Computed values

When Cu2SnCl6 in #146 (+1.5% (0001) biaxial strain) is calculated with r²SCAN+D3(BJ), the strain normal to the (0001) plane is -0.694 %.
When In2ZnSiN4 in Pm is calculated with MACE-MPA-0 (machine-learned potential), the lowest optical phonon at the zone centre (negative if imaginary) is 77.55 cm⁻¹.
When CoRuPd4Al6 in #139 is calculated with HSE06 hybrid DFT (remark: doubtful: the cells may be in different spin or electronic states, so their differences needn't come from the stated change), the density of states within about 0.4 eV of the Fermi level is 0.223 states/eV per atom and the highest zone-centre vibration of the computed cell is 382.2 cm⁻¹.
When alpha-tin(II) sulfide (-1% (100) biaxial strain) is calculated with r2SCAN meta-GGA, the longest distance from S to its first shell of neighbours is 2.636 Å and the strain normal to the (100) plane is 0.756 %.
We ran DFT (PBEsol) on SrMgZrPt2 in #119 (lattice fixed to that of SrMgTiPt2) and found that its resistivity from phonons at 300 K (in the basal plane) is 51.96 μΩ cm, its resistivity from phonons at 300 K (along c) is 56.50 μΩ cm, its electron-phonon coupling constant λ is 0.468 and its electrons' mean free path at 300 K is 3.602 nm.
When Mg3Zn3S4Se2 in P4mm is calculated with r2SCAN meta-GGA, the electron effective mass is 0.30 electron masses.
We ran MS0 on GaAl2BP4 in #25 and found that its volume is 18.1 Å³ per atom.
When MoMn2Al in Fm-3m is calculated with vdW-DF2 (remark: without LO-TO splitting), the highest zone-center phonon is 324 cm⁻¹.
We ran PET-OMat-S (machine-learned potential) on ordered In0.25Ga0.75As0.75P0.25 in #6 and found that its volume is 24.5 Å³ per atom.
We ran DFT (PBEsol) on Ag3AlGa2O6 in #12 and found that its lowest optical phonon at the zone centre (negative if imaginary) is -54.28 cm⁻¹.
We ran r2SCAN meta-GGA on W2GeC in #194 (lattice fixed to that of Nb2GeC) and found that its lowest optical phonon at the zone centre (negative if imaginary) is 43.32 cm⁻¹.
We ran PET-OMat-S (machine-learned potential) on TiTaHfAl5 in #123 and found that its elastic constant C44 is 84.14 GPa, its Poisson's ratio (Hill average) is 0.266, its longitudinal speed of sound in a polycrystal is 5.461 km/s, its transverse speed of sound in a polycrystal is 3.084 km/s and its elastic Debye temperature is 397.9 K.
When Ca3S2BrCl in Cm is calculated with HSE06 hybrid DFT, the volume is 27.7 Å³ per atom.
When La3AuGa2 in #123 (-1.5% (001) biaxial strain) is calculated with r2SCAN meta-GGA, the density of states within about 0.2 eV of the Fermi level is 0.800 states/eV per atom, the energy relative to the unstrained cell is 1.762 meV/atom and the mean in-plane stress, positive in tension is -0.805 GPa.
We ran PET-OMat-S (machine-learned potential) on Ti2FeCoAl8 in #139 and found that its lowest optical phonon at the zone centre (negative if imaginary) is 142.9 cm⁻¹.
When AgGeSeF in #129 is calculated with r2SCAN meta-GGA, the volume is 17.6 Å³ per atom.